GGA-PBEsol gives inverse perovskite InSc<sub>3</sub>N (under biaxial strain of -1% in the (001) plane) a density of states within about 0.2 eV of the Fermi level of 0.452 states/eV per atom, an energy relative to the unstrained cell of 3.042 meV/atom and a mean in-plane stress, positive in tension of -2.757 GPa. MEAM (force field) predicts that FeCo in Cmmm (uniaxial [001] strain of +1.5%) has an energy relative to the unstrained cell of 1.785 meV/atom and a uniaxial stress, positive in tension of 3.372 GPa. PET-MAD-S 1.6 (machine-learned potential) gives PbZnSeTe in P3m1 (remark: without LO-TO splitting) a highest zone-center phonon of 182 cm⁻¹. AM05 gives ordered Sn<sub>0.5</sub>Si<sub>0.5</sub>O<sub>2</sub> in P2<sub>1</sub> (uniaxial [100] strain of +2.4%) an electron effective mass of 0.57 electron masses.